Simulation summary

According to r2SCAN, SrIn (No. 63) has a surface energy γ of the lowest-energy face in its most stable termination of 0.41 J/m2 and a work function ϕ of the energetically favoured termination of the easiest-to-form crystal face of 2.50 eV. At the r2SCAN level, Ni3Sn-type UPt3 shows a surface energy γ of the lowest-energy face in its most stable termination of 1.38 J/m2 and a work function ϕ of the energetically favoured termination of the easiest-to-form crystal face of 4.19 eV. According to r2SCAN, ZrFeCo (Imma) has a surface energy γ of the lowest-energy face in its most stable termination of 2.22 J/m2. According to r2SCAN+rVV10, La3O3Se (No. 148) has a surface energy γ of the lowest-energy face in its most stable termination of 0.69 J/m2. According to r2SCAN, Ta2Co3Si (P63/mmc) has a surface energy γ of the lowest-energy face in its most stable termination of 2.58 J/m2. At the r2SCAN level, ScTi9N9 (No. 2) shows a surface energy γ of the lowest-energy face in its most stable termination of 1.49 J/m2 and a work function ϕ of the energetically favoured termination of the easiest-to-form crystal face of 2.66 eV. At the r2SCAN+rVV10 level, Ca3Cu4Ge4 (No. 71) shows a surface energy γ of the lowest-energy face in its most stable termination of 0.94 J/m2 and a work function ϕ of the energetically favoured termination of the easiest-to-form crystal face of 2.22 eV. According to r2SCAN+rVV10, Th2OsGe (No. 11) has a surface energy γ of the lowest-energy face in its most stable termination of 1.26 J/m2 and a work function ϕ of the energetically favoured termination of the easiest-to-form crystal face of 2.87 eV. According to r2SCAN, Hf2NbAl (Cmcm) has a surface energy γ of the lowest-energy face in its most stable termination of 1.97 J/m2. At the r2SCAN level, Zr3Ni3C (No. 227) shows a surface energy γ of the lowest-energy face in its most stable termination of 1.97 J/m2 and a work function ϕ of the energetically favoured termination of the easiest-to-form crystal face of 3.45 eV. According to r2SCAN+rVV10, Ti10Ge3As3 (No. 189) has a surface energy γ of the lowest-energy face in its most stable termination of 1.31 J/m2 and a work function ϕ of the energetically favoured termination of the easiest-to-form crystal face of 4.14 eV. At the r2SCAN level, Ti3NbIr2 (No. 99) shows a surface energy γ of the lowest-energy face in its most stable termination of 2.26 J/m2 and a work function ϕ of the energetically favoured termination of the easiest-to-form crystal face of 4.17 eV. At the r2SCAN+rVV10 level, La3Pt2Cu (No. 62) shows a surface energy γ of the lowest-energy face in its most stable termination of 0.87 J/m2. At the r2SCAN+rVV10 level, Sc5GeTe5 (C2/m) shows a surface energy γ of the lowest-energy face in its most stable termination of 0.54 J/m2 and a work function ϕ of the energetically favoured termination of the easiest-to-form crystal face of 4.02 eV. At the r2SCAN level, Zr4N5 (C2/m) shows a surface energy γ of the lowest-energy face in its most stable termination of 1.29 J/m2 and a work function ϕ of the energetically favoured termination of the easiest-to-form crystal face of 3.17 eV. At the r2SCAN level, Ti5CN4 (R-3m) shows a surface energy γ of the lowest-energy face in its most stable termination of 1.56 J/m2 and a work function ϕ of the energetically favoured termination of the easiest-to-form crystal face of 2.99 eV. According to r2SCAN, Hf4N (No. 64) has a surface energy γ of the lowest-energy face in its most stable termination of 2.03 J/m2 and a work function ϕ of the energetically favoured termination of the easiest-to-form crystal face of 3.45 eV. At the r2SCAN+rVV10 level, TiTa6W5 (No. 71) shows a surface energy γ of the lowest-energy face in its most stable termination of 2.82 J/m2 and a work function ϕ of the energetically favoured termination of the easiest-to-form crystal face of 4.77 eV. At the PBEsol level, SrIrIn2 (Cmcm) shows a surface energy γ of the lowest-energy face in its most stable termination of 0.60 J/m2 and a work function ϕ of the energetically favoured termination of the easiest-to-form crystal face of 2.42 eV. According to r2SCAN+rVV10, chalcopyrite ZnSiSb2 has a surface energy γ of the lowest-energy face in its most stable termination of 0.66 J/m2. At the r2SCAN level, LaYBi (No. 139) shows a surface energy γ of the lowest-energy face in its most stable termination of 0.65 J/m2. According to r2SCAN, ordered W0.375Mo0.625 (No. 25) has a surface energy γ of the lowest-energy face in its most stable termination of 3.04 J/m2 and a work function ϕ of the energetically favoured termination of the easiest-to-form crystal face of 4.50 eV. At the r2SCAN+rVV10 level, Ta5VC6 (No. 12) shows a surface energy γ of the lowest-energy face in its most stable termination of 2.03 J/m2 and a work function ϕ of the energetically favoured termination of the easiest-to-form crystal face of 3.72 eV. At the r2SCAN level, MnFeAs (P-62m) shows a surface energy γ of the lowest-energy face in its most stable termination of 0.89 J/m2. According to r2SCAN+rVV10, NbTe4 (No. 124) has a surface energy γ of the lowest-energy face in its most stable termination of 0.27 J/m2 and a work function ϕ of the energetically favoured termination of the easiest-to-form crystal face of 4.86 eV. According to r2SCAN+rVV10, TaWMo (No. 42) has a surface energy γ of the lowest-energy face in its most stable termination of 3.37 J/m2 and a work function ϕ of the energetically favoured termination of the easiest-to-form crystal face of 4.82 eV. According to r2SCAN, Y3C2 (No. 164) has a surface energy γ of the lowest-energy face in its most stable termination of 0.56 J/m2 and a work function ϕ of the energetically favoured termination of the easiest-to-form crystal face of 3.59 eV. At the r2SCAN level, La5Pd5Cu2 (C2/m) shows a surface energy γ of the lowest-energy face in its most stable termination of 0.79 J/m2 and a work function ϕ of the energetically favoured termination of the easiest-to-form crystal face of 2.55 eV. According to r2SCAN, ordered Hf0.5Zr0.5 (No. 187) has a surface energy γ of the lowest-energy face in its most stable termination of 1.77 J/m2 and a work function ϕ of the energetically favoured termination of the easiest-to-form crystal face of 4.36 eV. At the r2SCAN+rVV10 level, δ-Sb2Te shows a surface energy γ of the lowest-energy face in its most stable termination of 0.15 J/m2 and a work function ϕ of the energetically favoured termination of the easiest-to-form crystal face of 4.48 eV. At the PBEsol level, Sc3ZrN4 (No. 65) shows a surface energy γ of the lowest-energy face in its most stable termination of 1.43 J/m2. At the r2SCAN level, Zr3O2 (No. 167) shows a surface energy γ of the lowest-energy face in its most stable termination of 1.66 J/m2.